DFT results

We ran HISS on the (001) surface of ZrAg4 (Immm) (21.8 Å film) and found that its computed electronic band gap is 0.0 eV.
When hexagonal Nb4C2SiGe (P-6m2) is calculated with r²SCAN+D3(BJ), the computed electronic band gap is 0.0 eV.